At the a calculation of the electrons' pair interaction (RPA screening on LDA's bands) level, Co2CaB2 (space group I4/mmm, tetragonal) shows a screened Coulomb repulsion μ of 0.10.